Calculated properties

compound  space group  theory  net Bader charge of hydrogen [e]
Li2CoH7  Fmm2  r²SCAN  -0.29